DFT results

A N_O-Cl_O pair in monoclinic gallia (most stable geometry for each charge state) was studied in r2SCAN (remark: the pair may not be bound; its two charges lie on unlike sites or axes; not checked against measurements), where its (+/2+) CTL above the VBM equals 0.23 eV, its rate of change with pressure of ET − EV for the (+2/+1) level equals -16 meV/GPa and its d[EC − ε(+2/+1)]/dP equals 61 meV/GPa.

Within HSE06, Br on N's site in free-standing monolayer h-BN (remark: such values missed their lab check) is found to have a (+/2+) CTL above the VBM of -0.35 eV, a vacuum-referenced (+2/+1) charge transition level of -6.91 eV, a (0/+) CTL above the VBM of 0.15 eV, a vacuum-referenced (+1/0) charge transition level of -6.42 eV, a (−/0) CTL above the VBM of 5.34 eV and a vacuum-referenced (0/-1) charge transition level of -1.23 eV.

Within rev-vdW-DF2, free-standing 1T-SnSe2 monolayer with Te at the Se site (remark: such values missed their lab check) is found to have a (0/2+) CTL above the VBM of -0.28 eV, a (0/2+) CTL below the CBM of 0.99 eV and a vacuum-referenced (+2/0) charge transition level of -6.45 eV.

Within r2SCAN with HSE06 band edges, interstitial Ru in zinc-blende GaAs (space group F-43m) (remark: a lower state may be missing; spin-orbit coupling matters here, and is left out; less sure for a partly filled d or f shell) is found to have a (0/+) CTL above the VBM of 0.57 eV and a (0/+) CTL below the CBM of 0.79 eV.

N on O's site in amorphous InGaZnO4 of low density (4.75 g/cm³) (at an O site originally bonded to In at 2.11 Å, In at 2.14 Å, In at 2.26 Å) was studied in HSE06 (remark: a learned potential made the glass; not checked against measurements, and a related check on crystals missed; one site in one model), where its (−/+) CTL above the VBM equals 1.90 eV.

N_O in a-In2O3 (O site, first coordination shell in the undefected structure: 3 In at 2.07, 2.08, 2.14 Å) was studied in r2SCAN (remark: a learned potential made the glass; not checked against measurements, and a related check on crystals missed; one site in one model), where its (−/+) CTL above the VBM equals 1.11 eV.

Within r2SCAN+rVV10 with HSE06 band edges + a polaron self-interaction correction, Na on Al's site in In3AlAs4 (space group P-43m) (an ordered alloy) (remark: spin-orbit coupling matters here, and is left out; not converged with the cell's size; may be too deep; a charge may not be stable) is found to have a (2−/−) CTL above the VBM of 0.61 eV and a (2−/−) CTL below the CBM of 0.43 eV.

free-standing 2H-MoTe2 monolayer with an adsorbed Sn atom was studied in HSE06 (remark: the defect holds the carrier little better than the perfect sheet does; such values missed their lab check), where its (−/0) CTL above the VBM equals 1.57 eV, its (−/0) CTL below the CBM equals 0.00 eV and its vacuum-referenced (0/-1) charge transition level equals -3.65 eV.

Cu_Hf in monoclinic hafnium dioxide (total spin moment of 1 μB in the 0 charge state and 2 μB in the -1 charge state, with a metastable structure in the 0 charge state) was studied in HISS (remark: the same atoms are lower as another defect; may be a broken-symmetry spin state; the spin is unsure; this method missed its lab check), where its (−/0) CTL above the VBM equals 1.14 eV and its (−/0) CTL below the CBM equals 5.43 eV.

Experiment gives SnO2 (P42/mnm) a defect level below the conduction band of 50 meV (for H, donor, activation energy, seen after H2 exposure) and a defect level below the conduction band of 50 meV (single crystal, for H, donor, after exposure to H2). Within r2SCAN with HSE06 band edges + a hydrogenic model with r2SCAN's band mass, H_O in rutile stannic oxide (remark: the host's gap may be too narrow; this method missed its lab check) is found to have a (0/+) CTL above the VBM of 2.83 eV and a (0/+) CTL below the CBM of 0.02 eV.

Ta_i in YAG (yttrium aluminum garnet) was studied in G₀W₀@r2SCAN + r2SCAN relaxation energies (remark: a lower state may be missing; spin-orbit coupling matters here, and is left out; less sure for a partly filled d or f shell; an unsure finite-size correction; the host's gap may be too narrow; not converged with the cell's size; not checked against measurements), where its (4+/5+) CTL above the VBM equals 3.37 eV, its (3+/4+) CTL above the VBM equals 4.38 eV and its (2+/3+) CTL above the VBM equals 5.04 eV.

Se_O in α-quartz silicon dioxide (space group No. 154) was studied in G₀W₀@r2SCAN + r2SCAN relaxation energies (remark: a charge may not be stable; an unsure finite-size correction; the carriers may be the host's own; the host's gap may be too narrow; not converged with the cell's size; not checked against measurements), where its (+/2+) CTL above the VBM equals 1.02 eV.

Within HSE06, interstitial Fe next to interstitial H in diamond cubic Si (space group Fd-3m) (net spin 3 μB at charge +2 and 2 μB at charge +1, in a metastable form at charge +2) is found to have a (+/2+) CTL above the VBM of 0.10 eV and a (+/2+) CTL below the CBM of 1.04 eV.

Within HSE06, Cl_i in arsenic(III) selenide (space group No. 12) (remark: a lower state may be missing; not converged with the cell's size; this method missed its lab check) is found to have a (−/+) CTL above the VBM of 0.62 eV and a (−/+) CTL below the CBM of 0.40 eV.

C on Se's site in free-standing monolayer InSe was studied in HSE06 (remark: a lower state was found; such values missed their lab check), where its (+/2+) CTL above the VBM equals -0.02 eV, its (+/2+) CTL below the CBM equals 2.29 eV and its vacuum-referenced (+2/+1) charge transition level equals -6.46 eV.

Within r2SCAN+rVV10 + SOC, Mo_S in free-standing monolayer Janus 2H-MoSSe (remark: such values missed their lab check) is found to have a (0/+) CTL above the VBM of 0.35 eV, a (0/+) CTL below the CBM of 1.25 eV, a vacuum-referenced (+1/0) charge transition level of -5.47 eV, a (−/0) CTL above the VBM of 1.26 eV, a (−/0) CTL below the CBM of 0.33 eV and a vacuum-referenced (0/-1) charge transition level of -4.55 eV.